First-principles data

| compound | symmetry | case | functional | result |
|---|---|---|---|---|
| cubic CdF6He2Hf | Fm-3m | on the lattice of CdHe2TiF6 | r²SCAN | static k value 7.9 |
| tetragonal BHfNaO4 | I-4 | - | GGA-PBEsol | directionally averaged hole effective mass (harmonic mean) 3.175 mₑ; modulus of rigidity (Hill average) 28.61 GPa; polycrystalline Young's modulus (Hill) 72.99 GPa; stiffness matrix element C11 102.8 GPa; stiffness matrix element C12 30.36 GPa |